Calculated properties

Task: estimate the DFT-PBE result for ordered Sn0.4Ge0.6Te (Cm) (+2.4% (001) biaxial strain, out-of-plane dimension fixed).
Answer: ΔE vs. the undeformed cell 8.356 meV/atom and average in-plane stress (tensile positive) 1.790 GPa

Q: What does DFT-PBE give for β-carborundum (uniaxial [110] strain of +1.5%)?
A: The ΔE vs. the undeformed cell is 3.203 meV/atom and the uniaxial stress (tension positive) is 6.511 GPa.

Task: estimate the PET-OMat-S (machine-learned potential) result for Bi2FeAlO6 (R3) (-1% biaxial strain in the (0001) plane) (remark: not the ground state).
Answer: ΔE vs. the undeformed cell 2.534 meV/atom and average in-plane stress (tensile positive) -3.424 GPa

Q: What does DFT-PBE give for Ba3ZrTi2O9 (Amm2) (under biaxial strain of +3% in the (100) plane) (remark: doubtful)?
A: The ΔE vs. the undeformed cell is 11.01 meV/atom.

Task: estimate the DFT-PBEsol result for Sc5InN6 (Cmmm) (-1% biaxial strain in the (001) plane).
Answer: ΔE vs. the undeformed cell 3.364 meV/atom and average in-plane stress (tensile positive) -4.623 GPa

Q: What does SevenNet-l3i5 (machine-learned potential) give for B1 aluminium nitride (uniaxial [111] strain of +2%)?
A: The ΔE vs. the undeformed cell is 6.240 meV/atom and the uniaxial stress (tension positive) is 11.88 GPa.

Task: estimate the GFN1-xTB (tight binding) result for In7P5As2 (R3m) (under biaxial strain of +1% in the (0001) plane).
Answer: ΔE vs. the undeformed cell 1.783 meV/atom and average in-plane stress (tensile positive) 1.052 GPa

Task: estimate the PET-MAD-S 1.6 (machine-learned potential) result for Pb2GeSiO8 (Cmm2) (under biaxial strain of +1.5% in the (010) plane).
Answer: ΔE vs. the undeformed cell 7.462 meV/atom and average in-plane stress (tensile positive) 7.027 GPa

Q: What does MACE-MPA-0 (machine-learned potential) give for RuCo6Ni (Pm) (-2.25% uniaxial strain along [001])?
A: The ΔE vs. the undeformed cell is 6.397 meV/atom and the uniaxial stress (tension positive) is -8.097 GPa.

Q: What does PET-OMat-S+D3(BJ) (machine-learned potential) give for CaMgAsI (Pmm2) (under biaxial strain of +3% in the (001) plane)?
A: The ΔE vs. the undeformed cell is 5.465 meV/atom and the average in-plane stress (tensile positive) is 0.817 GPa.

Task: estimate the rigid-ion Morse (force field) result for Ba3Ti2SnO9 (Pmm2) (uniaxial [010] strain of +1.5%) (remark: doubtful).
Answer: ΔE vs. the undeformed cell 1.477 meV/atom and uniaxial stress (tension positive) 2.323 GPa

Task: estimate the rigid-ion Morse (force field) result for MgTiGeO5 (Amm2) (+3% biaxial strain in the (100) plane).
Answer: ΔE vs. the undeformed cell 21.30 meV/atom and average in-plane stress (tensile positive) 9.592 GPa

Q: What does DFT (LDA) give for ZnGeN2 (R3m) (-1.6% biaxial strain in the (0001) plane)?
A: The ΔE vs. the undeformed cell is 7.322 meV/atom and the average in-plane stress (tensile positive) is -6.497 GPa.

Task: estimate the GFN1-xTB (tight binding) result for hcp iridium (P63/mmc) (under biaxial strain of +2% in the (0001) plane).
Answer: ΔE vs. the undeformed cell 9.769 meV/atom and average in-plane stress (tensile positive) 3.793 GPa

Task: estimate the DFT-r2SCAN result for KSrZrNbO6 (P4/nmm) (under biaxial strain of +0.75% in the (001) plane).
Answer: ΔE vs. the undeformed cell 1.729 meV/atom and average in-plane stress (tensile positive) 2.990 GPa

Q: What does PET-OMAD-S (machine-learned potential) give for MgAg6Cl8 (Fm-3m) (+1.6% (110) biaxial strain, out-of-plane dimension fixed)?
A: The ΔE vs. the undeformed cell is 3.135 meV/atom and the average in-plane stress (tensile positive) is 1.404 GPa.

Q: What does PET-MAD-S 1.6 (machine-learned potential) give for LuH3O3 (P63) (+3% (11-20) biaxial strain, out-of-plane dimension fixed)?
A: The ΔE vs. the undeformed cell is 9.883 meV/atom and the average in-plane stress (tensile positive) is 6.015 GPa.

Task: estimate the DFT-r2SCAN result for YSc2In2N5 (Imm2) (under biaxial strain of +1% in the (001) plane).
Answer: ΔE vs. the undeformed cell 3.152 meV/atom and average in-plane stress (tensile positive) 3.966 GPa

Q: What does MACE-MPA-0 (machine-learned potential) give for ordered HgS0.5Te0.5 (P-4m2) (under biaxial strain of -1% in the (001) plane)?
A: The ΔE vs. the undeformed cell is 0.740 meV/atom and the average in-plane stress (tensile positive) is -0.370 GPa.

Q: What does SevenNet-0 (machine-learned potential) give for Sb2FeGaO6 (R3) (under biaxial strain of -4.5% in the (0001) plane)?
A: The ΔE vs. the undeformed cell is 34.03 meV/atom and the average in-plane stress (tensile positive) is -10.58 GPa.

Task: estimate the r²SCAN+rVV10 result for LiNbO3 (C2/m) (+1% uniaxial strain along [010], other dimensions held).
Answer: ΔE vs. the undeformed cell 0.795 meV/atom and uniaxial stress (tension positive) 2.163 GPa

Task: estimate the AM05 result for ordered AlP0.25As0.75 (R3m) (under biaxial strain of +3% in the (0001) plane).
Answer: ΔE vs. the undeformed cell 19.37 meV/atom and average in-plane stress (tensile positive) 4.437 GPa

Q: What does DFT-PBEsol give for Ti3Fe5 (Im-3m) (-3% (001) biaxial strain, out-of-plane dimension fixed) (remark: doubtful)?
A: The ΔE vs. the undeformed cell is 38.08 meV/atom.

Task: estimate the PET-OMAD-S (machine-learned potential) result for ordered Mg0.5Zn0.5O (P3m1) (uniaxial [11-20] strain of -0.8%).
Answer: ΔE vs. the undeformed cell 0.287 meV/atom and uniaxial stress (tension positive) -0.956 GPa

Q: What does PET-MAD-S 1.6+D3(BJ) (machine-learned potential) give for In3TeSeS (Cm) (under biaxial strain of +2% in the (100) plane)?
A: The ΔE vs. the undeformed cell is 3.212 meV/atom and the average in-plane stress (tensile positive) is 0.805 GPa.

Task: estimate the DFT-PBEsol result for Al2InGaO6 (R3) (uniaxial [11-20] strain of -0.8%).
Answer: ΔE vs. the undeformed cell 0.640 meV/atom and uniaxial stress (tension positive) -2.464 GPa

Task: estimate the GFN1-xTB (tight binding) result for Pb6SSe3Te2 (Pm) (uniaxial [001] strain of +1.5%).
Answer: ΔE vs. the undeformed cell 0.243 meV/atom and uniaxial stress (tension positive) 0.059 GPa

Q: What does MACE-MPA-0 (machine-learned potential) give for TiTaCo6 (P4/mmm) (+4.5% (100) biaxial strain, out-of-plane dimension fixed)?
A: The ΔE vs. the undeformed cell is 62.44 meV/atom and the average in-plane stress (tensile positive) is 16.85 GPa.

Q: What does DFT-PBEsol give for Zr3Fe4Sb2 (P-62m) (+3% uniaxial strain along [11-20])?
A: The ΔE vs. the undeformed cell is 6.869 meV/atom and the uniaxial stress (tension positive) is 4.558 GPa.

Task: estimate the PET-OMAD-S (machine-learned potential) result for CdHgSeTe (R3m) (uniaxial [0001] strain of -1%).
Answer: ΔE vs. the undeformed cell 0.511 meV/atom and uniaxial stress (tension positive) -0.527 GPa

Task: estimate the PET-OMat-S (machine-learned potential) result for orthorhombic perovskite lanthanum scandium oxide (+2% (001) biaxial strain, out-of-plane dimension fixed).
Answer: ΔE vs. the undeformed cell 10.93 meV/atom and average in-plane stress (tensile positive) 6.162 GPa

Q: What does PET-OMAD-S+D3(BJ) (machine-learned potential) give for TiGe3O8 (C2/m) (under biaxial strain of -1% in the (010) plane)?
A: The ΔE vs. the undeformed cell is 2.231 meV/atom and the average in-plane stress (tensile positive) is -3.853 GPa.